Simulation summary

| compound | case | method | remark | result |
|---|---|---|---|---|
| Cu in place of one Si atom in the top plane of the Mo/Si-terminated tetragonal MoSi2(110) surface | - | r2SCAN+rVV10 on rescaled rev-vdW-DF2 geometries | the same calculation in rev-vdW-DF2 missed its lab check on pure metals | substitution energy of Cu for Si relative to bulk Cu and bulk Si 0.58 eV |
| substitutional I at the Ru site 2.1 Å below the Al/Ru-terminated RuAl(110) surface | - | BEEF-vdW on rescaled rev-vdW-DF2 geometries | the same calculation in rev-vdW-DF2 missed its lab check on pure metals | incorporation energy of I in place of Ru (I supplied by gaseous HI minus ½ H2, displaced atom going to crystalline Ru) 3.42 eV; energy change on moving the impurity to this site from an equivalent site 4.2 Å below the surface -0.62 eV |
| Rh in place of one Cu atom 3.5 Å below the Al-terminated θ-CuAl2(001) surface | - | RPBE on rescaled rev-vdW-DF2 geometries | the same calculation in rev-vdW-DF2 missed its lab check on pure metals | substitution energy of Rh for Cu relative to bulk Rh and bulk Cu -1.76 eV |
| P_Cu defect 3.7 Å below the Cu(110) surface | - | r2SCAN+rVV10 on rescaled rev-vdW-DF2 geometries | the same calculation in rev-vdW-DF2 missed its lab check on pure metals | P-on-Cu defect formation energy E_f (chemical potentials: gas-phase PH3 − 3/2 H2 for P, elemental solid for Cu) 0.00 eV |
| C in place of one Ta atom 0.9 Å below the N-terminated ε-TaN(10-11) surface | C relaxes off the site | r2SCAN+rVV10 on rescaled rev-vdW-DF2 geometries | the same calculation in rev-vdW-DF2 missed its lab check on pure metals; a host atom moved far off its site | ΔE_sub for C replacing Ta, with μ(C) = E(CH4, gas) − 2 E(H2, gas) and μ(Ta) = E(solid Ta) per atom 4.55 eV; energy change on moving the impurity to this site from an equivalent site 3.3 Å below the surface -2.54 eV |
| Cu in place of one Co atom 4.1 Å below the Al/Co-terminated CoAl(110) surface | - | rev-vdW-DF2 | this method missed its lab check on pure metals | incorporation energy of Cu in place of Co with respect to crystalline Cu and ferromagnetic crystalline Co 1.00 eV |
| substitutional nickel impurity on a host site 0.7 Å below the stepped (321) face of molybdenum | - | BEEF-vdW on rescaled rev-vdW-DF2 geometries | the same calculation in rev-vdW-DF2 missed its lab check on pure metals | energy change on replacing one Mo with Ni (solid Mo and ferromagnetic solid Ni reservoirs) -0.01 eV; energy change on moving the impurity to this site from an equivalent site 4.0 Å below the surface -0.83 eV |
| Al-terminated Al3Ta(110) slab with one Mo atom substituted for Al in its uppermost atomic plane | - | rev-vdW-DF2 | this method missed its lab check on pure metals | substitution energy of Mo for Al relative to bulk Mo and bulk Al 2.16 eV; energy change on moving the impurity to this site from an equivalent site 5.3 Å below the surface 0.54 eV |